Calculated properties

the gas-phase reaction ZrPhCl3 → ZrCl3 + Ph; PBE0-D3(BJ); Zr-C distance to the leaving ligand in the reactant 2.168 Å; total Wiberg-Mayer bond order to the leaving ligand 0.89; relaxed force constant of the bond that breaks 214 N/m; Bader charge on the leaving ligand in the reactant -0.46 e; electronic dissociation energy to unrelaxed fragments 363 kJ/mol
gas-phase reaction ZrCl3(dmp) → ZrCl3 + dmp, dmp: 3-dimethylaminopropyl; PBE0-D3(BJ); Zr-C distance to the leaving ligand in the reactant 2.228 Å; Zr-N distance to the leaving ligand in the reactant 2.436 Å; total Wiberg-Mayer bond order to the leaving ligand 1.16; Bader charge on the leaving ligand in the reactant -0.39 e; electronic dissociation energy to unrelaxed fragments 460 kJ/mol
the gas-phase reaction Zr(CF3)(NMe2)3 → Zr(NMe2)3 + CF3; PBE0-D3(BJ); Zr-C distance to the leaving ligand in the reactant 2.346 Å; total Wiberg-Mayer bond order to the leaving ligand 0.64; relaxed force constant of the bond that breaks 148 N/m; Bader charge on the leaving ligand in the reactant -0.71 e; electronic dissociation energy to unrelaxed fragments 373 kJ/mol
gas-phase reaction Zr(CF3)(OMe)3 → Zr(OMe)3 + CF3; PBE0-D3(BJ); Zr-C distance to the leaving ligand in the reactant 2.334 Å; total Wiberg-Mayer bond order to the leaving ligand 0.67; relaxed force constant of the bond that breaks 155 N/m; Bader charge on the leaving ligand in the reactant -0.67 e; electronic dissociation energy to unrelaxed fragments 348 kJ/mol